DFT results

| Compound | Symmetry | Theory | Crystal density [g/cm³] | Mean nearest-neighbor separation [angstrom] | Lattice constant a [angstrom] | Length of lattice vector c [angstrom] | ⟨dNN⟩ (S site, 5-fold coordination) [angstrom] |
|---|---|---|---|---|---|---|---|
| NpSbS | P4/nmm, tetragonal | PBEsol | 9.784 | 2.739 | 4.013 | 8.241 | 2.833 |